Compound & Case & Method & Remark & Reaction energy at infinite separation of reactants and products [eV] \\
\hline
N dangling bond bonded to two Si, close to the interface of Si₃N₄ on polar GaN faces & 2.4 Å into the amorphous Si3N4 from interface 2, the N face, (000-1), of GaN against Si3N4, total charge 0, reaction: N• + H2 → N-H + H & LC-ωPBE & one path at one site in one model; not checked against measurements & 0.16 \\
Si dangling bond back-bonded to three O atoms near the Si(001)/SiO₂ interface, model 4 & 3.3 Å into the amorphous SiO2 from interface 1, total charge 0, reaction: Si• + HF → Si-F + H & LC-ωPBE & one path at one site in one model; not checked against measurements & -1.05 \\
Ge dangling bond with two Ge and one O back bonds near the Ge(001)/HfO₂ interface & 0.4 Å into the Ge from interface 2, the lower (001) face of Ge against HfO2, total charge 0, reaction: Ge• + HF → Ge-F + H & LC-ωPBE & one path at one site in one model; may include a change elsewhere in the stack; not checked against measurements & 1.28 \\
an N dangling bond (backed by two Si) near the interface of Si3N4 on the polar faces of Al0.25Ga0.75N & 3.3 Å into the amorphous Si3N4 from interface 2, the N face, (000-1), of Al0.25Ga0.75N against Si3N4, total charge 0, reaction: N• + H2 → N-H + H & r2SCAN+rVV10 & one path at one site in one model; not checked against measurements & 0.37 \\
near-interface Ge dangling bond backed by three Ge, Al₂O₃ on Ge(001) & 0.6 Å into the Ge from interface 2, the lower (001) face of Ge against Al2O3, total charge 0, reaction: Ge• + HCl → Ge-Cl + H & HSE06 & one path at one site in one model; not checked against measurements & 1.98 \\
C dangling bond back-bonded to three Si atoms near the interface of SiO₂ on the polar (0001) and (000-1) faces of 4H-SiC & 0.8 Å into the 4H-SiC from interface 2, the C face, (000-1), of 4H-SiC against SiO2, total charge 0, reaction: C• + HCl → C-Cl + H & r2SCAN+rVV10 & one path at one site in one model; not checked against measurements & 2.60 \\
a Si dangling bond (backed by three Si) near the interface of Al2O3 on Si(001) & 0.9 Å into the Si from interface 1, the upper (001) face of Si against Al2O3, total charge 0, reaction: Si• + H2 → Si-H + H & HSE06 & one path at one site in one model; the bonds that change differ from those named; this method missed its lab check & 1.38 \\
Si dangling bond with two Si and one O back bonds near the Si(001)/HfSiO₄ interface & 0.6 Å into the Si from interface 2, the lower (001) face of Si against HfSiO4, total charge 0, reaction: Si• + HF → Si-F + H & LC-ωPBE & one path at one site in one model; an end point may not be fully relaxed; not checked against measurements & -0.19 \\